Calculations on Ga2Ti6Ge [P-62m] with r²SCAN yield a volume of 16.4 Å³/atom.
Calculations on Tc2LaKO6 [Cmmm] with r²SCAN yield a density of 6.28 g/cm³, an energy above competing phases of -67 meV/atom and a cohesive energy of 5.76 eV/atom.
With r2SCAN+U, we obtain for perovskite VMnO3 a density of 5.11 g/cm³.
Calculations on Na2K2TeO5 [C2] with HSE yield a calculated band gap of 3.66 eV.
With r²SCAN, we obtain for Rb3ZnP2H [Cm] a density of 2.49 g/cm³ and a cohesive energy of 2.23 eV/atom.
With GGA-PBE, we obtain for distrontium silicide (Sr2Si) [P-62m] a net magnetic moment of 0.00 μB/atom.
With r²SCAN, we obtain for MnEuSbF [P4/nmm] (remark: the magnetic order is undecided) a largest atomic moment of 6.73 μB, a magnetisation of 0.00 T and a lead of parallel spins over the best other order of -163 meV per magnetic atom.
Calculations on CoLa [P6_3/mmc] with r²SCAN yield a density of 7.02 g/cm³, an energy above competing phases of -28 meV/atom, a cohesive energy of 4.40 eV/atom and a states at Fermi level of 0.49 per eV per atom.
Calculations on Sr2Co2O5 [Cmmm] with r2SCAN+U yield a formation energy of -2.06 eV/atom.
With r²SCAN, we obtain for β-molybdenum(VI) oxide a density of 4.39 g/cm³, an energy above competing phases of -32 meV/atom and a cohesive energy of 5.61 eV/atom. As measured, MoO3 (molybdite, orthorhombic, Pnma) has a density of 4.692 g/cm³ (294 K). As measured, MoO3 (rhombic, Pnma) has a cohesive energy of 5.5367 eV per atom (0 K).
Calculations on Mg2LaLi [Fm-3m] (non-spin-polarized) with r²SCAN yield a density of 3.03 g/cm³, a cohesive energy of 2.26 eV/atom and a states at Fermi level of 0.44 per eV per atom.
Calculations on OsTiSrKO6 [Fddd] with r2SCAN+U yield a formation energy of -2.51 eV/atom.
Calculations on lead(II) sulfide (PbS) [P2_13] with r2SCAN+rVV10 yield a net magnetic moment of 0.00 μB/atom.
With r²SCAN, we obtain for ThCoN2 [P4/mmm] a formation energy of -1.06 eV/atom.
Calculations on Pb2CsF5 [P-3m1] with HSE yield a formation energy of -2.44 eV/atom.
Calculations on Bi3LiO4Cl2 [Amm2] with r2SCANh yield a calculated least direct gap of 4.06 eV, a density of 7.10 g/cm³ and an energy above competing phases of 6 meV/atom.
With r2SCAN+rVV10, we obtain for CoBiS3 [Pnma] a density of 6.47 g/cm³, an energy above competing phases of 55 meV/atom and a cohesive energy of 3.80 eV/atom.
With GGA-PBE, we obtain for LiFe2F6 [P42/mnm] a density of 3.74 g/cm³, an energy above competing phases of -33 meV/atom and a cohesive energy of 4.36 eV/atom.
With HSE, we obtain for Au2RbBr3 [Imm2] a calculated least direct gap of 3.85 eV.
Calculations on BiLa3Se3 [C2] with r2SCAN+rVV10 yield a density of 7.19 g/cm³, an energy above competing phases of 13 meV/atom and a cohesive energy of 5.38 eV/atom.
With r2SCANh, we obtain for Bi2TlO4Br [Amm2] a formation energy of -1.07 eV/atom.
Calculations on In5Pd6Li5 [R-3m] with r2SCAN+rVV10 yield a net magnetic moment of 0.00 μB/atom.
With r²SCAN, we obtain for Sc3Rh5B2 [P4/mbm] a shear modulus of 91.8 GPa and a Young's modulus of 237 GPa.
With r2SCAN+U, we obtain for MnY2O4 [I4/mmm] a volume of 12.9 Å³/atom.